Calculated properties

## CaGe3 [I4/mmm, no. 139]
r2SCAN results
formation enthalpy: -0.3 eV/atom